* La3Co2B2N3 (I4/mmm): r²SCAN density of states at the Fermi energy 0.23 per eV per atom
* monoclinic Y₃Al₂Si₄ (C2/m, #12): r²SCAN per-atom electron population of the occupied Y(4d) states 2.3, DOS-weighted average of E − EF over occupied Y 4d states -2.77 eV, per-atom electron population of the occupied Al(3p) states 2.2, DOS-weighted average of E − EF over occupied Al 3p states -4.06 eV, per-atom electron population of the occupied Si(3p) states 3.0, DOS-weighted average of E − EF over occupied Si 3p states -4.12 eV
* trigonal KHgCdF₆ (P312, #149): r²SCAN Fermi-level density of states g(EF) in the presence of SOC 0.79 per eV per atom
* orthorhombic Fe₃O₂F₂ (Pmma, #51): r²SCAN+U me* (DOS) 0.42 m_e, effective density of states for electrons at T = 300 K 6.7e+18 cm^-3, CB1–CB2 separation within the CBM spin channel 1.03 eV, opposite-spin CB edge relative to the overall CB minimum 0.26 eV, effective mass (holes) 16 m_e, hole density-of-states effective mass 7.5 m_e
* K4La3CeS8 (R-3m): r²SCAN+rVV10 me* (DOS) 1.5 m_e, effective density of states for electrons at T = 300 K 4.4e+19 cm^-3, CB1–CB2 separation within the CBM spin channel 0.00 eV, opposite-spin CB edge relative to the overall CB minimum 0.05 eV, hole density-of-states effective mass 17 m_e, effective density of states for holes at T = 300 K 1.7e+21 cm^-3
* Zr2Rh5InB2 (P4/mbm): r²SCAN bulk resistivity times mean free path along the axis where the product is largest 54.3 ×10⁻¹⁶ Ω m²
* YAgW2O8 (P2/c): HSE calculated bandgap energy 3.29 eV
* SrVH2O (I4/mcm): r²SCAN electric field gradient Vzz at H 1.09 ×10²¹ V/m², H quadrupolar asymmetry parameter ηQ 0.06, unsigned quadrupole coupling constant (QCC) of H 0.075 MHz, highest NQR transition frequency for H 0.057 MHz
* cubic K₅(CN₂)₃ (Im3̄m, #229): r²SCAN Bader volume averaged over K sites 20.0 Å3, Bader volume averaged over C sites 8.6 Å3, Bader volume averaged over N sites 21.0 Å3
* orthorhombic BiAsS₃ (Pnma, #62): r²SCAN+rVV10 convex hull distance ΔE_hull 45 meV atom⁻¹, atomization energy per atom 3.24 eV atom⁻¹, D_calc 5.09 g/cm³, SOC-corrected formation energy -0.202 eV atom⁻¹
* BaZnSn2S6 (C2/c): r²SCAN+rVV10 shortest Zn–S distance 2.32 Å, shortest Sn–S distance 2.38 Å, shortest Ba–S distance 3.16 Å
* tetragonal La₃CuAg₂ (P4/mmm, #123): r²SCAN ε″ (interband, 3 eV) 7.3, ε″ (interband, 5 eV) 5.6